DFT results

We ran DFT (PBEsol) on a (0001) slab of Ir₂In₃ (around 11 Å in thickness) and found that its density of states within about 0.2 eV of the Fermi level is 0.557 states/eV per atom. When the (11-20) surface plane of Ba₂Pt₆GeAs (space group R-3m) (6.7 Å thick) is calculated with DFT (PBEsol), the work function is 4.44 eV.